Simulation summary

With r2SCAN, quasi-harmonic to first order, we obtain for Zn₉Pd₂Y₃ in Immm a mean linear thermal expansion at 300 K by r2SCAN of 16.5 10⁻⁶/K, a mean linear thermal expansion from 300 to 1000 K by r2SCAN of 17.1 10⁻⁶/K, a mean Grüneisen parameter at 300 K by r2SCAN of 1.98 and a thermal pressure coefficient at 300 K by r2SCAN of 4.57 MPa/K. When BP (F-43m) is measured, the linear thermal expansion coefficient is 3.6 10⁻⁶/K (300 K) and the linear thermal expansion coefficient is 2.9 10⁻⁶/K (293 K). With r2SCAN, quasi-harmonic to first order, we obtain for cubic BP a mean linear thermal expansion at 300 K by r2SCAN of 3.1 10⁻⁶/K, a mean linear thermal expansion from 300 to 1000 K by r2SCAN of 5.1 10⁻⁶/K, a mean Grüneisen parameter at 300 K by r2SCAN of 0.76, a thermal pressure coefficient at 300 K by r2SCAN of 1.56 MPa/K, a thermal expansion along a at 300 K by r2SCAN of 3.1 10⁻⁶/K and a thermal expansion along b at 300 K by r2SCAN of 3.1 10⁻⁶/K. With r2SCAN, quasi-harmonic to first order, we obtain for Ni₃Ca₂O₈ in C2/m a mean linear thermal expansion at 300 K by r2SCAN of 6.17 10⁻⁶/K, a mean linear thermal expansion from 300 to 1000 K by r2SCAN of 7.9 10⁻⁶/K, a mean Grüneisen parameter at 300 K by r2SCAN of 0.98 and a thermal pressure coefficient at 300 K by r2SCAN of 2.62 MPa/K. Calculations on MnK₂Se₂ in Ibam with r2SCAN+rVV10, quasi-harmonic to first order yield a mean linear thermal expansion at 300 K by r2SCAN of 20.9 10⁻⁶/K, a mean Grüneisen parameter at 300 K by r2SCAN of 1.18 and a thermal pressure coefficient at 300 K by r2SCAN of 1.60 MPa/K. With r2SCAN, quasi-harmonic to first order, we obtain for Rh₅CaAs₂ in Immm a mean linear thermal expansion at 300 K by r2SCAN of 11.2 10⁻⁶/K, a mean linear thermal expansion from 300 to 1000 K by r2SCAN of 11.6 10⁻⁶/K, a mean Grüneisen parameter at 300 K by r2SCAN of 2.18 and a thermal pressure coefficient at 300 K by r2SCAN of 5.29 MPa/K. Calculations on TaCaN₂ in R-3m with r2SCAN, quasi-harmonic to first order yield a mean linear thermal expansion at 300 K by r2SCAN of 9.5 10⁻⁶/K, a mean linear thermal expansion from 300 to 1000 K by r2SCAN of 10.83 10⁻⁶/K, a mean Grüneisen parameter at 300 K by r2SCAN of 2.14 and a thermal pressure coefficient at 300 K by r2SCAN of 5.89 MPa/K. Calculations on Heusler AlZrCo₂ with r2SCAN, quasi-harmonic to first order yield a mean linear thermal expansion at 300 K by r2SCAN of 8.63 10⁻⁶/K, a mean linear thermal expansion from 300 to 1000 K by r2SCAN of 9.3 10⁻⁶/K, a mean Grüneisen parameter at 300 K by r2SCAN of 1.41 and a thermal pressure coefficient at 300 K by r2SCAN of 3.78 MPa/K. Calculations on PtGeS in Pca21 with r2SCAN, quasi-harmonic to first order yield a mean linear thermal expansion at 300 K by r2SCAN of 7.3 10⁻⁶/K, a mean linear thermal expansion from 300 to 1000 K by r2SCAN of 7.9 10⁻⁶/K, a mean Grüneisen parameter at 300 K by r2SCAN of 1.45 and a thermal pressure coefficient at 300 K by r2SCAN of 3.15 MPa/K. Calculations on wolframite-type NbScO₄ with r2SCAN, quasi-harmonic to first order yield a mean linear thermal expansion at 300 K by r2SCAN of 4.1 10⁻⁶/K, a mean linear thermal expansion from 300 to 1000 K by r2SCAN of 5.4 10⁻⁶/K, a mean Grüneisen parameter at 300 K by r2SCAN of 0.82 and a thermal pressure coefficient at 300 K by r2SCAN of 2.19 MPa/K. With r2SCAN+rVV10, quasi-harmonic to first order, we obtain for Zr3Ag4Zn2 in Cccm a mean linear thermal expansion at 300 K by r2SCAN of 12.8 10⁻⁶/K, a mean linear thermal expansion from 300 to 1000 K by r2SCAN of 13.3 10⁻⁶/K, a mean Grüneisen parameter at 300 K by r2SCAN of 1.95 and a thermal pressure coefficient at 300 K by r2SCAN of 4.42 MPa/K.